First-principles data

- low-density non-crystalline InGaZnO4 (mass density 4.75 g/cm³), O atom (bonded to 1 In, 1 Ga and 1 Zn; 2.70 Å from the defect) at an O vacancy holding one H (charge +1; as H on metal; the missing O was bonded to 1 In and 2 Ga; nearest metals In at 2.0 Å, Ga at 2.7 Å, Ga at 2.9 Å, Zn at 3.2 Å and Zn at 3.3 Å): HSE06 on r²SCAN geometries (remark: such values missed their lab check; a learned potential made the glass; includes a lasting rearrangement of the glass) ¹⁷O quadrupole coupling constant (C_Q) 5.71 MHz